Simulation summary

LDA run on Cs2AgPbBr5Cl (I4mm, No. 107) finished: average volume per atom = 32.1 A^3/atom
PBEsol run on LaCoGe2 (Cmcm, No. 63) finished: average volume per atom = 18.7 A^3/atom
PET-MAD-S 1.6 (machine-learned potential) run on Mg4ZnSSe4 (P1, No. 1) finished: average volume per atom = 24.8 A^3/atom
PET-OMat-S (machine-learned potential) run on L12 CoNi3 finished: average volume per atom = 10.8 A^3/atom
PBEsol run on TaSb (P213) finished: average volume per atom = 19.5 A^3/atom
PBEsol run on BeHg3Te3S (R3m, No. 160) finished: average volume per atom = 28.5 A^3/atom
PBEsol run on YScIn2N4 (I-4m2, No. 119) finished: average volume per atom = 12.7 A^3/atom
PBEsol run on Ir3Rh3TiAl (Fmmm, No. 69) finished: average volume per atom = 13.8 A^3/atom
rVV10 run on W3Mo2S7Se3 (Cm) finished: average volume per atom = 19.4 A^3/atom
PBEsol run on Zr2Sn (I4/mmm, No. 139) finished: average volume per atom = 21.8 A^3/atom
HSE06 run on WNbCr2C3 (Cm, No. 8) (remark: doubtful) finished: average volume per atom = 10.8 A^3/atom
PBEsol run on Sr5CaZn4 (P4/mmm, No. 123) finished: average volume per atom = 31.3 A^3/atom
PBEsol run on TiGa2 (I4_1/amd, No. 141) finished: average volume per atom = 15.1 A^3/atom
AM05 run on Cs2GeCl4Br2 (I4/mmm, No. 139) finished: average volume per atom = 32.8 A^3/atom
MACE-MPA-0+D3(BJ) (machine-learned potential) run on Al2Te2BrI (P1, No. 1) finished: average volume per atom = 34.4 A^3/atom
r2SCAN run on CdHgTe2 (Fdd2) finished: average volume per atom = 35.4 A^3/atom